DFT results

Within r²SCAN, tetragonal lutetium iridium silicide (LuIr2Si) (I41/amd) is found to have an average energy of a set of vacancies of 1.91 eV.